First-principles data

compound, space group, theory, remark, result
AgPbPuO5, C2/c, r2SCAN shifted to the HSE06 gap, -, theoretical optical absorption onset relative to E_g 0.04 eV; direct absorption onset at α = 10 μm⁻¹ 2.21 eV; optical absorption coefficient for vertical transitions at a wavelength of 589 nm 1.9 per μm; η_max of an ideal 0.5 μm thick solar cell (direct transitions only) 20.6 %
C36H24N6O8S4Zn2, P-1, r2SCAN+rVV10, -, ΔE_f -0.20 eV per atom
Y2Ir5P2, P4/mmm, DFT-r2SCAN, -, interband imaginary permittivity ε″ at 0.5 eV 32; interband imaginary permittivity ε″ at 0.75 eV 42; interband imaginary permittivity ε″ at 1 eV 23; interband imaginary permittivity ε″ at 1.25 eV 27; interband imaginary permittivity ε″ at 1.5 eV 31; interband imaginary permittivity ε″ at 2 eV 27
LiAgSe, Pmn21, DFT-r2SCAN, -, V_zz(Se) 7.06 ×10²¹ V/m²; EFG asymmetry parameter η at the Se site 0.97
Y6Rh2In, Immm, DFT-r2SCAN, -, total magnetic moment per atom 0.00 μB per atom
La4BiPSe2, P2/m, r2SCAN+rVV10, -, mean atoms-in-molecules (AIM) basin volume for La 23.7 Å^3; mean atoms-in-molecules (AIM) basin volume for Bi 42.4 Å^3; mean atoms-in-molecules (AIM) basin volume for P 34.2 Å^3; mean atoms-in-molecules (AIM) basin volume for Se 34.5 Å^3
V11Al, Immm, DFT-r2SCAN, -, largest sphere-integrated spin magnetisation 1.22 μ_B
CaIn5O8, F-43m, DFT-r2SCAN, "metallic, and in good metals electrons carry most of the heat", electronic heat conductivity λ_e at 300 K by the Wiedemann–Franz–Lorenz law 4.5 W/m·K; ratio of bulk to shear moduli (K/G) 3.35; longitudinal wave velocity 5.61 km/s; S-wave velocity V_S 2.59 km/s; average sound velocity 2.92 km/s; θ_Debye 359 K; minimum lattice contribution to the thermal conductivity 1.0 W/m·K
Tl2PmSmSe4, P2/m, r2SCAN+rVV10, -, valence-band separation E_v1 − E_v2 0.83 eV
ErNi2B2C, I4/mmm, DFT-r2SCAN, -, wavelength of the dip in reflectivity 500 nm; reflectivity at the dip 47 %
C2H8NBr, P21/m, r2SCAN+rVV10, -, V_zz(N) 1.58 ×10²¹ V/m²; EFG asymmetry parameter η at the N site 0.13; magnitude of the N quadrupole coupling constant 0.782 MHz; highest nuclear quadrupole resonance frequency of nitrogen 0.612 MHz; V_zz(Br) -6.01 ×10²¹ V/m²; EFG asymmetry parameter η at the Br site 0.50
ZrCrP, P4/nmm, DFT-r2SCAN, -, V_zz(Zr) -3.55 ×10²¹ V/m²; EFG asymmetry parameter η at the Zr site 0.00; magnitude of the Zr quadrupole coupling constant 15.1 MHz; highest nuclear quadrupole resonance frequency of zirconium 4.54 MHz; V_zz(Cr) 1.61 ×10²¹ V/m²; EFG asymmetry parameter η at the Cr site 0.00
V2Co2Zn, P4/mbm, DFT-r2SCAN, -, average interband ε₂ between 800 and 2500 nm 45
NbVB3, Cmcm, DFT-r2SCAN, -, nearest-neighbour B–B distance 1.77 Å; nearest-neighbour V–B distance 2.23 Å; nearest-neighbour Nb–B distance 2.39 Å
Ca5Cu3, P4/mmm, DFT-r2SCAN, -, unscreened Drude plasma energy 4.66 eV; lowest plasmon energy 10.16 eV; plasmonic quality factor −ε_1/ε_2 at 633 nm 1.7; total solar absorptance of an opaque surface 30 %; T_vis of a 10 nm film 58 %; bandwidth of hyperbolic dispersion 0.00 eV
CuSnF6, C2/c, DFT-HSE06, -, theoretical minimum direct energy gap 4.54 eV; theoretical E_gap with SO coupling 4.40 eV
WO(P2O7), Pnma, r2SCAN+rVV10, -, theoretical minimum direct energy gap 2.53 eV; theoretical E_gap with SO coupling 2.51 eV
Rb2Na3InBr6, C2/m, r2SCAN+rVV10, -, barycentre of the filled part of the Br 4p band referenced to the valence band edge E_v -2.01 eV
BiHg2I2, P-1, r2SCAN+rVV10, -, 5p orbital population per I atom (occupied states) 5.5; barycentre of the filled part of the I 5p band referenced to the valence band edge E_v -1.85 eV
lithium praseodymium double tungstate, P-1, DFT-r2SCAN, -, mean atoms-in-molecules (AIM) basin volume for Li 3.6 Å^3; mean atoms-in-molecules (AIM) basin volume for Pr 16.7 Å^3; mean atoms-in-molecules (AIM) basin volume for W 9.1 Å^3; mean atoms-in-molecules (AIM) basin volume for O 14.9 Å^3
CaNi4As3, P4/mmm, DFT-r2SCAN, -, bulk modulus B 111 GPa
NaBeCl3, P-1, r2SCAN+rVV10, -, mean Bader charge on sodium atoms 0.89 e; mean Bader charge on beryllium atoms 1.72 e; mean Bader charge on chlorine atoms -0.87 e
Ti4RhC2S, P-6m2, DFT-r2SCAN, -, mean atoms-in-molecules (AIM) basin volume for Ti 8.8 Å^3; mean atoms-in-molecules (AIM) basin volume for Rh 21.3 Å^3; mean atoms-in-molecules (AIM) basin volume for C 13.1 Å^3; mean atoms-in-molecules (AIM) basin volume for S 18.1 Å^3
Sr2MgAu3Ga4, P-4m2, DFT-r2SCAN, -, interband imaginary permittivity ε″ at 0.5 eV 72; interband imaginary permittivity ε″ at 0.75 eV 35; interband imaginary permittivity ε″ at 1 eV 25; interband imaginary permittivity ε″ at 1.25 eV 17; interband imaginary permittivity ε″ at 1.5 eV 13; interband imaginary permittivity ε″ at 2 eV 17